DFT results

## amorphous In-Ga-Zn-O (In:Ga:Zn = 5:1:6), O atom (neighbours Ga at 1.86 Å (which has 4 O), Zn at 1.99 Å (4 O), Zn at 2.00 Å (5 O), In at 2.42 Å (6 O); 2.08 Å from the defect) at an O vacancy (charge +2; the missing O was bonded to 2 In and 2 Zn; nearest metals Zn at 2.3 Å, In at 2.4 Å, Zn at 2.5 Å, In at 2.6 Å and Zn at 3.0 Å), convolved with a 1 eV broadening function, energies calibrated on the observed peak of ZnO
r2SCAN with half a core hole results
remark: not checked against measurements; a learned potential made the glass
O K-edge XANES peak height (absolute cross section, peak 1 of 3): 1.23 Mb
oxygen K-edge photoabsorption cross section at peak 2 of 3: 0.90 Mb
O K-edge absorption cross section at the 3rd of 3 peaks: 0.58 Mb

## amorphous In-Ga-Zn-O (In:Ga:Zn = 4:1:1), O atom (neighbours Ga at 1.91 Å (which has 4 O), Zn at 2.04 Å (4 O), In at 2.14 Å (5 O), In at 2.21 Å (6 O); 3.8 Å from the defect) at an O vacancy (charge +2; the missing O was bonded to 2 In, 1 Ga and 1 Zn; nearest metals Ga at 2.3 Å, In at 2.3 Å, In at 2.5 Å, Zn at 2.7 Å and In at 3.6 Å), convolved with a 1 eV broadening function, energies calibrated on the observed peak of ZnO
r2SCAN with a full core hole results
remark: not checked against measurements; a learned potential made the glass; includes a lasting rearrangement of the glass
O K-edge XANES peak height (absolute cross section, peak 1 of 3): 1.20 Mb
oxygen K-edge photoabsorption cross section at peak 2 of 3: 0.65 Mb
O K-edge absorption cross section at the 3rd of 3 peaks: 0.47 Mb

## amorphous In-Ga-Zn oxide (In:Ga:Zn = 10:1:1), O atom (of a hydroxyl; neighbours In at 2.11 Å (which has 6 O), In at 2.13 Å (6 O); H at 0.973 Å; 0.97 Å from the defect) at interstitial H (charge +1; as a hydroxyl; nearest metals In at 2.6 Å, In at 2.6 Å, Ga at 2.7 Å, In at 3.1 Å and Zn at 3.2 Å), 1 eV broadening, energy scale calibrated to ZnO's measured peak
LAK with a full core hole on r2SCAN geometries results
remark: not checked against measurements; a learned potential made the glass
O K-edge XANES peak height (absolute cross section, peak 1 of 2): 1.46 Mb
oxygen K-edge photoabsorption cross section at peak 2 of 2: 0.38 Mb

## amorphous form of InGaZnO₄, O atom (neighbours Ga at 2.05 Å (which has 6 O), Zn at 2.05 Å (5 O), Ga at 2.09 Å (4 O), In at 2.15 Å (5 O); 2.85 Å from the defect) at an O vacancy (charge 0; the missing O was bonded to 2 Ga and 1 Zn; nearest metals Ga at 1.6 Å, Zn at 1.6 Å, Ga at 1.7 Å, Zn at 3.1 Å and In at 3.3 Å), convolved with a 1 eV broadening function, energies calibrated on the observed peak of ZnO
r2SCAN with half a core hole results
remark: not checked against measurements; a learned potential made the glass
O K-edge XANES peak height (absolute cross section, peak 1 of 4): 1.11 Mb
oxygen K-edge photoabsorption cross section at peak 2 of 4: 0.96 Mb
O K-edge absorption cross section at the 3rd of 4 peaks: 0.81 Mb
σ_peak (O K-edge, peak 4 of 4): 0.48 Mb

## amorphous In-Zn oxide (In:Zn = 1:1), O atom (neighbours Zn at 1.92 Å (which has 4 O), Zn at 2.09 Å (4 O), In at 2.25 Å (6 O), In at 2.36 Å (6 O)), defect-free, quenched sample 1, 1 eV broadening, energy scale calibrated to ZnO's measured peak
r2SCAN with a full core hole results
remark: not checked against measurements; a learned potential made the glass
O K-edge XANES peak height (absolute cross section, peak 1 of 3): 1.07 Mb
oxygen K-edge photoabsorption cross section at peak 2 of 3: 0.67 Mb
O K-edge absorption cross section at the 3rd of 3 peaks: 0.40 Mb

## amorphous In-Ga-Zn-O (In:Ga:Zn = 1:3:2), O atom (neighbours Ga at 1.86 Å (which has 5 O), Ga at 1.87 Å (4 O), In at 2.18 Å (5 O)), quenched structure 3, no defects, broadening of 1 eV, energy axis shifted so the ZnO peak matches experiment
r2SCAN with a full core hole results
remark: not checked against measurements; a learned potential made the glass
O K-edge XANES peak height (absolute cross section, peak 1 of 3): 1.00 Mb
oxygen K-edge photoabsorption cross section at peak 2 of 3: 0.70 Mb
O K-edge absorption cross section at the 3rd of 3 peaks: 0.65 Mb

## amorphous oxide of In and Ga in the atomic ratio 1:1, O atom (neighbours Ga at 1.90 Å (which has 5 O), Ga at 2.01 Å (5 O), Ga at 2.07 Å (5 O), In at 2.26 Å (6 O)), quenched structure 1, no defects, broadening of 1 eV, energy axis shifted so the ZnO peak matches experiment
r2SCAN with half a core hole results
remark: not checked against measurements; a learned potential made the glass
O K-edge XANES peak height (absolute cross section, peak 1 of 4): 1.20 Mb
oxygen K-edge photoabsorption cross section at peak 2 of 4: 0.93 Mb
O K-edge absorption cross section at the 3rd of 4 peaks: 1.12 Mb
σ_peak (O K-edge, peak 4 of 4): 0.48 Mb

## amorphous In-Ga-Zn-O (In:Ga:Zn = 2:2:1), O atom (neighbours In at 2.02 Å (which has 5 O), In at 2.06 Å (5 O), In at 2.32 Å (6 O)), quenched structure 3, no defects, broadening of 1 eV, energy axis shifted so the ZnO peak matches experiment
r2SCAN with a full core hole results
remark: not checked against measurements; a learned potential made the glass
O K-edge XANES peak height (absolute cross section, peak 1 of 2): 1.04 Mb
oxygen K-edge photoabsorption cross section at peak 2 of 2: 0.55 Mb

## amorphous In-Ga-Zn oxide (In:Ga:Zn = 5:1:3), O atom (neighbours Zn at 1.94 Å (which has 4 O), Zn at 1.98 Å (4 O), Zn at 2.01 Å (4 O), In at 2.28 Å (6 O)), defect-free, quenched sample 2, rearranged to a lower form, 1 eV broadening, energy scale calibrated to ZnO's measured peak
r2SCAN with a full core hole results
remark: not checked against measurements; a learned potential made the glass
O K-edge XANES peak height (absolute cross section, peak 1 of 3): 0.96 Mb
oxygen K-edge photoabsorption cross section at peak 2 of 3: 0.94 Mb
O K-edge absorption cross section at the 3rd of 3 peaks: 0.56 Mb

## amorphous oxide of In and Zn in the atomic ratio 1:3, O atom (neighbours Zn at 1.94 Å (which has 5 O), In at 2.08 Å (5 O), In at 2.16 Å (6 O)), quenched structure 2, no defects, broadening of 1 eV, energy axis shifted so the ZnO peak matches experiment
r2SCAN with a full core hole results
remark: not checked against measurements; a learned potential made the glass
O K-edge XANES peak height (absolute cross section, peak 1 of 3): 0.79 Mb
oxygen K-edge photoabsorption cross section at peak 2 of 3: 0.96 Mb
O K-edge absorption cross section at the 3rd of 3 peaks: 0.36 Mb

## amorphous oxide of In and Ga in the atomic ratio 3:1, O atom (neighbours Ga at 1.82 Å (which has 4 O), In at 2.08 Å (5 O), In at 2.13 Å (5 O)), quenched structure 3, no defects, broadening of 1 eV, energy axis shifted so the ZnO peak matches experiment
r2SCAN with half a core hole results
remark: not checked against measurements; a learned potential made the glass
O K-edge XANES peak height (absolute cross section, peak 1 of 3): 0.82 Mb
oxygen K-edge photoabsorption cross section at peak 2 of 3: 1.03 Mb
O K-edge absorption cross section at the 3rd of 3 peaks: 0.93 Mb

## amorphous In-Ga-Zn-O (In:Ga:Zn = 1:1:4), mean spectrum of 32 random O atoms, without defects, with a broadening of 1 eV, energy calibration based on the measured peak position of ZnO
r2SCAN with a full core hole results
remark: not checked against measurements; a learned potential made the glass
O K-edge peak absorption cross section (single peak): 0.95 Mb

## amorphous In-Ga-Zn oxide (In:Ga:Zn = 1:1:2), O atom (neighbours Zn at 1.94 Å (which has 3 O), Zn at 1.96 Å (4 O), Zn at 2.11 Å (4 O), Zn at 2.26 Å (4 O); 2.72 Å from the defect) at an O vacancy (charge 0; the missing O was bonded to 1 In, 1 Ga and 2 Zn; nearest metals Ga at 1.7 Å, Zn at 1.7 Å, In at 1.8 Å, Zn at 2.3 Å and In at 3.4 Å), 1 eV broadening, energy scale calibrated to ZnO's measured peak
r2SCAN with a full core hole results
remark: not checked against measurements; a learned potential made the glass
O K-edge XANES peak height (absolute cross section, peak 1 of 2): 1.11 Mb
oxygen K-edge photoabsorption cross section at peak 2 of 2: 0.47 Mb

## amorphous In-Ga-Zn-O (In:Ga:Zn = 3:1:1), O atom (neighbours Zn at 1.98 Å (which has 5 O), Zn at 2.05 Å (5 O), In at 2.08 Å (5 O), In at 2.46 Å (6 O)), quenched structure 1, no defects, broadening of 1 eV, energy axis shifted so the ZnO peak matches experiment
r2SCAN with half a core hole results
remark: not checked against measurements; a learned potential made the glass
O K-edge XANES peak height (absolute cross section, peak 1 of 3): 1.18 Mb
oxygen K-edge photoabsorption cross section at peak 2 of 3: 0.75 Mb
O K-edge absorption cross section at the 3rd of 3 peaks: 0.47 Mb

## amorphous In-Ga-Zn-O (In:Ga:Zn = 3:1:2), O atom (neighbours Ga at 1.91 Å (which has 4 O), In at 2.14 Å (5 O), In at 2.14 Å (5 O); 2.58 Å from the defect) at an O vacancy (charge +2; the missing O was bonded to 3 In; nearest metals In at 2.1 Å, In at 2.2 Å, In at 2.6 Å, In at 2.7 Å and Zn at 3.6 Å), convolved with a 1 eV broadening function, energies calibrated on the observed peak of ZnO
LAK with a full core hole on r2SCAN geometries results
remark: not checked against measurements; a learned potential made the glass
O K-edge XANES peak height (absolute cross section, peak 1 of 3): 1.28 Mb
oxygen K-edge photoabsorption cross section at peak 2 of 3: 0.69 Mb
O K-edge absorption cross section at the 3rd of 3 peaks: 0.48 Mb

## amorphous form of In₂O₃, O atom (neighbours In at 2.06 Å (which has 5 O), In at 2.15 Å (6 O), In at 2.17 Å (5 O)), quenched structure 4, no defects, broadening of 1 eV, energy axis shifted so the ZnO peak matches experiment
r2SCAN with half a core hole results
remark: not checked against measurements; a learned potential made the glass
O K-edge XANES peak height (absolute cross section, peak 1 of 3): 0.80 Mb
oxygen K-edge photoabsorption cross section at peak 2 of 3: 0.91 Mb
O K-edge absorption cross section at the 3rd of 3 peaks: 0.57 Mb

## amorphous In-Ga-Zn oxide (In:Ga:Zn = 2:1:2), O atom (neighbours Zn at 1.92 Å (which has 4 O), Zn at 2.01 Å (5 O), In at 2.06 Å (4 O), Zn at 2.07 Å (5 O)), defect-free, quenched sample 1, 1 eV broadening, energy scale calibrated to ZnO's measured peak
r2SCAN with half a core hole results
remark: not checked against measurements; a learned potential made the glass
O K-edge XANES peak height (absolute cross section, peak 1 of 3): 1.40 Mb
oxygen K-edge photoabsorption cross section at peak 2 of 3: 0.47 Mb
O K-edge absorption cross section at the 3rd of 3 peaks: 0.46 Mb

## amorphous In-Ga-Zn-O (In:Ga:Zn = 1:3:6), O atom (neighbours Ga at 1.85 Å (which has 4 O), Zn at 2.01 Å (4 O), Zn at 2.04 Å (3 O), Zn at 2.29 Å (4 O); 3.11 Å from the defect) at an O vacancy (charge 0; the missing O was bonded to 1 In and 2 Zn; nearest metals Zn at 1.6 Å, Zn at 1.7 Å, In at 1.9 Å, Zn at 3.0 Å and Zn at 3.0 Å), convolved with a 1 eV broadening function, energies calibrated on the observed peak of ZnO
r2SCAN with a full core hole results
remark: not checked against measurements; a learned potential made the glass
O K-edge XANES peak height (absolute cross section, peak 1 of 3): 1.08 Mb
oxygen K-edge photoabsorption cross section at peak 2 of 3: 1.01 Mb
O K-edge absorption cross section at the 3rd of 3 peaks: 0.54 Mb